r²SCAN+rVV10 predicts that Ag₆Cu in R-3, rhombohedral has an average DOS within approximately ±0.2 eV of the Fermi level of 0.252 states/eV per atom.

DFT-HSE06 predicts that the (11-20) surface plane of Sc₄Pd₂NiZn in R-3m, rhombohedral (slab thickness = 9.2 Å) has an average DOS within approximately ±0.2 eV of the Fermi level of 0.661 states/eV per atom.

DFT-PBEsol predicts that the (100) surface plane of SrMnSi in P4/nmm, tetragonal (slab thickness = 7.9 Å) has an average DOS within approximately ±0.2 eV of the Fermi level of 0.587 states/eV per atom, an electron spin polarization in an energy window around EF of 19.81 % and a highest spin moment of any atom of 2.135 Bohr magnetons.

TASK gives the (10-10) surface of Be2Re in P63/mmc (3.8 Å film) an average DOS within approximately ±0.2 eV of the Fermi level of 0.401 states/eV per atom.

r²SCAN+rVV10 gives the (110) surface plane of Hf₆N₅ in C2/m, monoclinic (slab thickness = 9.1 Å) an average DOS within approximately ±0.2 eV of the Fermi level of 0.411 states/eV per atom.

DFT-r2SCAN predicts that the (100) surface plane of TiVO₃ in P2₁/m, monoclinic (slab thickness = 9.1 Å) has an average DOS within approximately ±0.2 eV of the Fermi level of 0.372 states/eV per atom, an electron spin polarization in an energy window around EF of 73.81 % and a highest spin moment of any atom of 1.943 Bohr magnetons.

DFT-r2SCAN predicts that LaScIn in P4/nmm, tetragonal has an average DOS within approximately ±0.2 eV of the Fermi level of 1.487 states/eV per atom.

DFT-r2SCAN gives HfTiMoNi in F-43m, cubic an average DOS within approximately ±0.2 eV of the Fermi level of 0.471 states/eV per atom and a Fermi-surface average of vF of 3.460 10⁵ m/s.

rVV10 gives CrZrTaC₃ in Imm2, orthorhombic an average DOS within approximately ±0.2 eV of the Fermi level of 0.441 states/eV per atom, an electron spin polarization in an energy window around EF of 43.77 % and a highest spin moment of any atom of 2.174 Bohr magnetons.

DFT-HSE06 predicts that the (10-10) surface plane of Sc₆MnAs₂ in P-62m, hexagonal (slab thickness = 18.7 Å) has an average DOS within approximately ±0.2 eV of the Fermi level of 0.483 states/eV per atom.

DFT-HSE06 predicts that Gd₂AgZn in P4/mmm, tetragonal has an average DOS within approximately ±0.2 eV of the Fermi level of 0.510 states/eV per atom, an electron spin polarization in an energy window around EF of 10.13 % and a highest spin moment of any atom of 7.291 Bohr magnetons.

DFT-r2SCAN gives the (001) surface of MgAg8Sn2 in C2/m (12.7 Å film) an average DOS within approximately ±0.2 eV of the Fermi level of 0.328 states/eV per atom.

LDA (VWN) predicts that CrIr₃ in Pm-3m, cubic has an average DOS within approximately ±0.2 eV of the Fermi level of 0.736 states/eV per atom, a Fermi-surface average of vF of 5.482 10⁵ m/s, an electron spin polarization in an energy window around EF of 38.19 % and a highest spin moment of any atom of 1.410 Bohr magnetons.

DFT-r2SCAN gives the (101) surface plane of Nb₃IrPt₂ in P4/mmm, tetragonal (slab thickness = 5.5 Å) an average DOS within approximately ±0.2 eV of the Fermi level of 1.017 states/eV per atom.

DFT-r2SCAN gives the (010) surface plane of Ti₂GaSi₃ in Amm2, orthorhombic (slab thickness = 3.6 Å) an average DOS within approximately ±0.2 eV of the Fermi level of 0.789 states/eV per atom.

DFT-r2SCAN gives the (010) surface plane of LaScC in Pmmn, orthorhombic (slab thickness = 18.3 Å) an average DOS within approximately ±0.2 eV of the Fermi level of 0.786 states/eV per atom.